Computed values

r2SCAN run on orthorhombic Pt3Si, Sn-on-Si substitution, 1 in 8 finished: lattice parameter a = 5.658 Å, unit-cell parameter b = 7.671 Å, unit-cell edge length c = 5.577 Å, average distance from the impurity site to the 6 nearest atoms = 2.633 Å, relative change in volume per atom = 1.946 %
r2SCAN run on copper(II) orthovanadate (P21/c), Ru-on-vanadium substitution, 1 in 4 (remark: not the ground state; doubtful) finished: lattice parameter a = 6.296 Å, unit-cell parameter b = 7.960 Å, unit-cell edge length c = 6.410 Å, average distance from the impurity site to the 4 nearest atoms = 1.792 Å, relative change in volume per atom = 0.900 %
r2SCAN run on Cd2HgSTe2 (I-4m2), Br substituting for S, 1 in 5 finished: lattice parameter a = 4.565 Å, unit-cell edge length c = 18.86 Å, average distance from the impurity site to the 4 nearest atoms = 2.996 Å, relative change in volume per atom = 3.133 %
r2SCAN run on dititanium carbide (I41/amd), Sb-on-Ti substitution, 1 in 16 finished: lattice parameter a = 6.103 Å, unit-cell edge length c = 8.677 Å, average distance from the impurity site to the 3 nearest atoms = 2.470 Å, relative change in volume per atom = 0.904 %